DFT results

1. UIrS4 [P2/m]: r2SCAN+rVV10 energy of exfoliation 19.9 meV Å⁻², exfoliation energy per atom 72 meV/atom, exfoliation energy from a more stable stacking 20.3 meV Å⁻²